## Cr1 Ir1 in P4/mmm
MACE-MPA-0 (machine-learned potential) results
elastic tensor component C44: 196.2 GPa
ν_VRH: 0.209
polycrystalline longitudinal sound velocity: 5.620 km s⁻¹
isotropic aggregate V_S: 3.409 km s⁻¹
Debye temperature from elastic wave velocities: 473.1 K

## Ga2In4P5As in P3m1
GFN1-xTB (tight binding) results
elastic tensor component C44: 24.65 GPa
ν_VRH: 0.320
Vickers hardness predicted by an empirical model: 4.126 GPa
polycrystalline longitudinal sound velocity: 4.745 km s⁻¹
isotropic aggregate V_S: 2.441 km s⁻¹
Debye temperature from elastic wave velocities: 278.3 K

## Ag1 Pd2 in I4/mmm
PET-OMat-S (machine-learned potential) results
elastic tensor component C44: 65.42 GPa
ν_VRH: 0.349
polycrystalline longitudinal sound velocity: 4.205 km s⁻¹
isotropic aggregate V_S: 2.023 km s⁻¹
Debye temperature from elastic wave velocities: 268.4 K

## Co3 La2 Mn1 P4 in P-4m2
SevenNet-0 (machine-learned potential) results
elastic tensor component C44: 55.28 GPa
ν_VRH: 0.325
polycrystalline longitudinal sound velocity: 5.371 km s⁻¹
isotropic aggregate V_S: 2.733 km s⁻¹
Debye temperature from elastic wave velocities: 368.6 K